Calculated properties

crystal  space group  system  theory  remark  magnetic moment [μB/atom]
FeNaH3  P6_3/mmc, #194  spins 90° spiral  DFT-LDA  -  0.00
MnPd  P4/mmm  at 6 GPa  OFR2  not the ground state  2.21